DFT results

Q: What does DFT-PBEsol give for the band of the C-C stretch of CH bonded to two C and Hf (mixed with the bend of CH bonded to two C and Hf; C-C stretch of CH3 bonded to C; the highest in wavenumber of 3 such; one mode per cell) at the reacting site after the step N-H* + Hf(MeCp)2Me(OMe) → N-Hf(MeCp)2(OMe)* + CH4 on β-Si3N4(0001) with 6.0 NH2 and 6.0 NH per nm² (1.5 nm² cell) (remark: the product may have lower forms)?
A: The mean length of the stretching bonds is 1.418 Å.

Q: What does r2SCAN+rVV10 give for the band of the symmetric Hf-O stretch of O bonded to two Hf (one mode per cell) at the reacting site after the step HfCl3* → HfCl2* + Cl* (earlier: HfCl4 dissociates at its bond to Cl) on clean monoclinic HfO2(-111) surface (in-plane cell area of 1.3 nm²) (remark: the product may have lower forms)?
A: The mean length of the stretching bonds is 1.963 Å and the Cartesian force constant between the bond's two atoms (along the bond) is 15.5 eV/Å².

Q: What does rev-vdW-DF2 give for the band of the Si-O stretch of OH bonded to Si (mixed with the motion of the slab's own bonds; the higher in wavenumber of 2 such; one mode per cell) at the reacting site after the step O-HfCl3* + H2O2 → O-HfCl2(OOH)* + HCl (earlier: HfCl4 binds at O-H and loses Cl as HCl) on α-cristobalite SiO2(101) with 4.9 single silanols per nm² (1.6 nm² cell) (remark: the product may have lower forms)?
A: The mean length of the stretching bonds is 1.625 Å.

Q: What does rev-vdW-DF2 give for the band of the Hf-O stretch of O bonded to Hf and Si (mixed with the motion of the slab's own bonds; Si-O stretch of O bonded to Hf and Si; one mode per cell) at the reacting site before the step O-H* + O-HfCl3* → (O)2HfCl2* + HCl (earlier: HfCl4 binds at O-H and loses Cl as HCl) on Si(100)-(2×1), with one OH and one H on each dimer, and every OH on the same side of the row (1.2 nm² cell)?
A: The mean length of the stretching bonds is 1.930 Å.